First-principles data

## ScGa6 (P4/nbm, No. 125)
r²SCAN results
ε″ (interband, 0.5 eV): 53
ε″ (interband, 0.75 eV): 40
ε″ (interband, 1 eV): 47
ε″ (interband, 1.25 eV): 55
ε″ (interband, 1.5 eV): 49
ε″ (interband, 2 eV): 37

## Y3Ga12Al (P4/mmm)
r²SCAN results
ε″ (interband, 0.5 eV): 123
ε″ (interband, 0.75 eV): 78
ε″ (interband, 1 eV): 90
ε″ (interband, 1.25 eV): 72
ε″ (interband, 1.5 eV): 52
ε″ (interband, 2 eV): 30

## ErWC2 (Pnma)
r²SCAN results
ε″ (interband, 3 eV): 14
ε″ (interband, 5 eV): 8.5

## Zr4FeRh (I422, No. 97)
r²SCAN results
ε″ (interband, 0.5 eV): 114
ε″ (interband, 0.75 eV): 78
ε″ (interband, 1 eV): 54
ε″ (interband, 1.25 eV): 42
ε″ (interband, 1.5 eV): 33
ε″ (interband, 2 eV): 21